{"formula": "hydrogen-terminated silicon (110) with one Si-H bond per top-layer atom", "case": "etch step (*Si)(*SiH)SiCl2 + Cl2(g) → (*SiH)SiCl3 + *SiCl (Cl2 breaking the Si-Si back bond; once the site has reacted with 1 HCl), 1.25 nm² cell", "xc": "transition-state theory on RPBE//r2SCAN+rVV10", "remark": "r2SCAN+rVV10 missed its lab check on barriers; a lower path may exist", "log10(r/s⁻¹) for barrier crossing per vacant site from the gas at 1 Torr and 25 °C": -25.4, "log10(r/s⁻¹) for barrier crossing per vacant site from the gas at 1 Torr and 250 °C": -13.4, "log10(r/s⁻¹) for barrier crossing per vacant site from the gas at 1 Torr and 600 °C": -6.9}
{"formula": "β-Si3N4(0001) with 6.0 NH2 and 6.0 NH per nm²", "case": "etch step (*N)2(*NH)Si(NH2) + H2O(g) → (*N)(*NH)Si(NH2)(OH) + *NH (H2O breaking the Si-N back bond (to *N)), 1.50 nm² cell", "xc": "transition-state theory on HSE06-D3(BJ)//r2SCAN+rVV10", "remark": "r2SCAN+rVV10 missed its lab check on barriers; the saddle may be that of another motion", "log10(rate/s⁻¹) per free site, from the gas at 1 Torr and 25 °C": -31.5, "log10(rate/s⁻¹) per free site, from the gas at 1 Torr and 250 °C": -17.5, "log10(rate/s⁻¹) per free site, from the gas at 1 Torr and 600 °C": -10.0, "log10 of the kinetic constant in s⁻¹ for the adsorbed molecule passing over the barrier at 25 °C": -27.6, "log10 of the kinetic constant in s⁻¹ for the adsorbed molecule passing over the barrier at 250 °C": -11.0, "log10 of the kinetic constant in s⁻¹ for the adsorbed molecule passing over the barrier at 600 °C": -2.1}
{"formula": "Si(001) surface with a 2×1 surface unit cell and Cl termination", "case": "reaction SiH4(g) + Cl* → SiH3* + HCl(g) (exchange with a surface group; the two bonds swap partners) at a surface Ge atom next to Ge, 2.36 nm² cell", "xc": "transition-state theory on RPBE//r2SCAN+rVV10", "remark": "not checked against measurements; other bonds change too", "log10(rate/s⁻¹) per free site from the gas at 1 Torr, 400 °C": -14.7, "log10(rate/s⁻¹) per free site from the gas at 1 Torr, 600 °C": -10.5, "log10(rate/s⁻¹) per free site from the gas at 1 Torr, 800 °C": -7.9, "log10(rate/s⁻¹) per free site from the gas at 1 Torr, 1000 °C": -6.1}
{"formula": "OH-terminated amorphous SiO2 (4.1 OH/nm²)", "case": "reaction O-H* + SiH3(NMe2) → O-SiH3* + HNMe2 (first ligand exchange), 1.45 nm² cell", "xc": "transition-state theory on rev-vdW-DF2//r2SCAN+rVV10", "remark": "r2SCAN+rVV10 missed its lab check on barriers; a lower path may exist; one patch of a glass that a learned potential made; the products lie above the transition state", "log10(rate/s⁻¹) per free site from the gas at 1 Torr, 400 °C": 4.1, "log10[k(100 °C)/s⁻¹], starting from the adsorbed state": 10.3, "log10[k(200 °C)/s⁻¹], starting from the adsorbed state": 10.6, "log10[k(300 °C)/s⁻¹], starting from the adsorbed state": 10.8, "log10[k(400 °C)/s⁻¹], starting from the adsorbed state": 10.9}
{"formula": "Ge(001) surface with a 2×1 surface unit cell and H termination", "case": "reaction SiCl2(g) + H* → SiHCl2* (insertion in a surface bond) at a surface Ge atom, 2.56 nm² cell", "xc": "transition-state theory on HSE06-D3(BJ)//r2SCAN+rVV10", "remark": "not checked against measurements", "log10(rate/s⁻¹) per free site from the gas at 1 Torr, 300 °C": 2.9, "log10(rate/s⁻¹) per free site from the gas at 1 Torr, 400 °C": 2.7, "log10(rate/s⁻¹) per free site from the gas at 1 Torr, 500 °C": 2.6, "log10[k(300 °C)/s⁻¹], starting from the adsorbed state": 7.2, "log10[k(400 °C)/s⁻¹], starting from the adsorbed state": 8.0, "log10[k(500 °C)/s⁻¹], starting from the adsorbed state": 8.7}
{"formula": "chlorinated monoclinic HfO2(-111), with 9.2 Cl per nm²", "case": "ligand transfer Cl* + HCOOH → HCOO* + HCl, which hands HCOO to a top Hf atom (originally bonded to 4 O and 3 Cl), 1.31 nm² cell", "xc": "transition-state theory on RPBE//r2SCAN+rVV10", "remark": "r2SCAN+rVV10 missed its lab check on barriers; a lower path may exist; includes the strain of a crowded layer", "log10(rate/s⁻¹) per free site, from the gas at 1 Torr and 150 °C": -13.2, "log10(rate/s⁻¹) per free site, from the gas at 1 Torr and 250 °C": -10.6, "log10(rate/s⁻¹) per free site, from the gas at 1 Torr and 350 °C": -8.7}